Computed values

1. rock-salt CaS (space group Fm-3m), ion: Bi3+: r2SCAN with spin-orbit coupling, ΔSCF scaled to measurement position of the A absorption band of Bi³⁺ 3.08 eV